Calculated properties

According to GGA-PBE, the (0001) surface plane of Pt<sub>2</sub>Si<sub>3</sub> [No. 194] (slab thickness = 12.1 Å) has a work function of 4.34 eV.
According to r²SCAN, a neutral V-on-Cr antisite (6-fold site) in a sheet of VCr2SeSTe4 (27-atom cell) (remark: not the ground state) has a density of states within about 0.4 eV of the Fermi level of 0.536 states/eV per atom, a spin polarisation near the Fermi level of 20.01 %, a net spin moment of the cell of 15.54 μB and a largest spin moment on one atom of 2.447 μB.